DFT results

Calculations on As replacing O (As_O) in C-type O3Y2 with DD-RSH-CAM (remark: a further charge may be stable; this method missed its lab check) yield a highest stable charge of 5 e and a lowest stable charge of -1 e. With HSE06 hybrid DFT, we obtain for Si replacing Cd (Si_Cd) in wurtzite CdS [P6_3mc, No. 186] (remark: a further charge may be stable) a highest stable charge of 2 e and a lowest stable charge of 0.00 e. With DD-RSH-CAM, we obtain for Zr replacing W (Zr_W) in 2H-S2W a highest stable charge of 0.00 e and a lowest stable charge of -2 e. Calculations on Ga replacing Pb (Ga_Pb) in ordered PbZr0.5Ti0.5O3 [R3m, No. 160] (site 3a, first coordination shell 9 × O, average site–O distance 2.77 Å) with r2SCAN with HSE06 band edges (remark: a further charge may be stable; this method missed its lab check) yield a highest stable charge of 1 e and a lowest stable charge of -1 e. With dielectric-dependent range-separated hybrid r2SCAN, we obtain for Hf-site Ta in free-standing 1T-HfSe2 single layer (remark: a charge is only barely stable) a highest stable charge of 1 e and a lowest stable charge of -2 e. Calculations on Na replacing Zn (Na_Zn) in GaInO4Zn [R3m, No. 160] with HSE06 hybrid DFT (remark: a lower state may be missing; the carriers may be the host's own; a charge may not be stable; a further charge may be stable; not checked against measurements) yield a highest stable charge of 1 e. Calculations on Ni replacing Ga (Ni_Ga) in ordered Ga0.125Al0.875N [Cm, No. 8] (chemically ordered alloy) with HSE06 hybrid DFT (remark: this method missed its lab check) yield a highest stable charge of 1 e and a lowest stable charge of -2 e. With r2SCAN with HSE06 band edges, we obtain for Er replacing Al (Er_Al) in w-AlN a highest stable charge of 1 e and a lowest stable charge of 0.00 e. With r2SCAN+rVV10 with HSE06 band edges, we obtain for Na replacing In (Na_In) in ZB InP (remark: a further charge may be stable) a highest stable charge of 0.00 e and a lowest stable charge of -2 e. With r2SCAN+rVV10 with HSE06 band edges, we obtain for interstitial Ag in 2H-MoS2 [P63/mmc] (remark: a lower state may be missing) a highest stable charge of 1 e and a lowest stable charge of 0.00 e. With HSE06 hybrid DFT, we obtain for Zn replacing Ga (Zn_Ga) in β-Ga2O3 [C2/m, No. 12] (Wyckoff letter i, multiplicity 4, bonded to 4 O, mean bond length 1.85 Å) (remark: a lower state may be missing; a further charge may be stable; not checked against measurements) a highest stable charge of 1 e and a lowest stable charge of -1 e. With r2SCAN+rVV10 with HSE06 band edges, we obtain for Hf replacing Sb (Hf_Sb) in tellurantimony (Sb2Te3) (remark: a further charge may be stable; this method missed its lab check) a highest stable charge of 1 e and a lowest stable charge of 0.00 e. Calculations on the Na interstitial (Na_i) in tetragonal BaO3Ti [P4mm, No. 99] with r2SCAN with HSE06 band edges (remark: the perfect host is probably unstable at 0 K; a lower state may be missing) yield a highest stable charge of 1 e and a lowest stable charge of 0.00 e. Calculations on interstitial Cr in zinc-blende InAs [F-43m] with r2SCAN+rVV10 with HSE06 band edges (remark: a lower state may be missing; a charge may not be stable; a further charge may be stable; this method missed its lab check) yield a highest stable charge of 2 e. With HSE06 hybrid DFT, we obtain for Zr-site Cu in free-standing 1T-ZrS2 single layer (remark: a further charge may be stable; a charge is only barely stable) a highest stable charge of 2 e and a lowest stable charge of -2 e. With HSE06 hybrid DFT, we obtain for As replacing Te (As_Te) in tellurobismuthite (Bi2Te3) (Wyckoff 6c, local environment 3 × Bi and 2 × Te, avg. neighbor distance 3.36 Å) (remark: this method missed its lab check) a highest stable charge of 0.00 e and a lowest stable charge of -1 e. With HSE06 hybrid DFT, we obtain for interstitial vanadium inside the layer in free-standing monolayer 2H-MoSe2 (remark: a charge is only barely stable) a highest stable charge of 1 e and a lowest stable charge of -1 e. With r2SCAN with HSE06 band edges, we obtain for the Ti interstitial (Ti_i) in Ge-I (remark: a lower state may be missing; a charge may not be stable; a further charge may be stable; this method missed its lab check) a highest stable charge of 2 e. With DD-RSH-CAM, we obtain for Ti replacing In (Ti_In) in ordered In0.75Al0.25As [P-43m, No. 215] (chemically ordered alloy) (remark: this method missed its lab check) a highest stable charge of 1 e and a lowest stable charge of 0.00 e. With DD-RSH-CAM, we obtain for the Cu interstitial (Cu_i) in As2Se3 [C2/m, No. 12] (remark: a lower state may be missing; this method missed its lab check) a highest stable charge of 1 e and a lowest stable charge of -1 e. Calculations on an adatom of Cl on free-standing monolayer arsenene (buckled honeycomb) with dielectric-dependent range-separated hybrid r2SCAN yield a highest stable charge of 1 e and a lowest stable charge of -1 e. Calculations on Ce replacing Al (Ce_Al) in alpha-Al2O3 with r2SCAN with HSE06 band edges (remark: not checked against measurements) yield a highest stable charge of 1 e and a lowest stable charge of 0.00 e. With DD-RSH-CAM, we obtain for Y replacing Zr (Y_Zr) in ordered Hf0.5Zr0.5O2 [P-1, No. 2] (chemically ordered alloy) (remark: this method missed its lab check) a highest stable charge of 1 e and a lowest stable charge of -1 e. Calculations on the K interstitial (K_i) in hexagonal BN with r2SCAN+rVV10 with HSE06 band edges (remark: a lower state may be missing; a further charge may be stable) yield a highest stable charge of 1 e and a lowest stable charge of 0.00 e. Calculations on the Na interstitial (Na_i) in InSb-I with HSE06 hybrid DFT (remark: a lower state may be missing; this method missed its lab check) yield a highest stable charge of 1 e and a lowest stable charge of 0.00 e. Calculations on Ta replacing Ge (Ta_Ge) in quartz-type GeO2 with HSE06 hybrid DFT (remark: this method missed its lab check) yield a highest stable charge of 1 e and a lowest stable charge of -1 e. With HSE06 hybrid DFT, we obtain for Mg replacing Al (Mg_Al) in YAG (Al5O12Y3) [Ia-3d, No. 230] (site 16a, first coordination shell 6 × O, average site–O distance 1.92 Å) (remark: not checked against measurements) a highest stable charge of 1 e and a lowest stable charge of -1 e. Calculations on Cl replacing Se (Cl_Se) in orthorhombic GeSe with r2SCAN+rVV10 with HSE06 band edges (remark: this method missed its lab check) yield a highest stable charge of 1 e and a lowest stable charge of -1 e. Calculations on the Si interstitial (Si_i) in cubic Dy2O3 with r2SCAN with HSE06 band edges (remark: a further charge may be stable; a lower state may be missing) yield a highest stable charge of 4 e and a lowest stable charge of 0.00 e. With HSE06 hybrid DFT, we obtain for Ga replacing Nb (Ga_Nb) in ferroelectric LiNbO3 (remark: the carriers may be the host's own; a charge may not be stable; a further charge may be stable) a highest stable charge of 4 e. Calculations on vanadium replacing Zr in O2Zr [Pca2_1, No. 29] with r2SCAN with HSE06 band edges (remark: a further charge may be stable; this method missed its lab check) yield a highest stable charge of 1 e and a lowest stable charge of -2 e. With r2SCAN with HSE06 band edges, we obtain for In replacing Sc (In_Sc) in cubic O3Sc2 (site 8a, first coordination shell 6 × O, average site–O distance 2.12 Å) a highest stable charge of 0.00 e and a lowest stable charge of -2 e.